| Formula | Symmetry | Theory | ΔE_f [eV atom⁻¹] |
|---|---|---|---|
| orthorhombic AuLiS2 | Pnnm | PBEsol | -0.50 |